Computed values

When Zr6NiIn2 intermetallic (P-62m) is calculated with PBEsol+DMFT, the long-time d-shell moment in the paramagnet (maximum over sites) is 0.038 μ_B, the maximum short-time (τ = 0) d-shell moment is 1.075 μ_B and the ratio of the quasiparticle effective mass to the band mass is 1.012.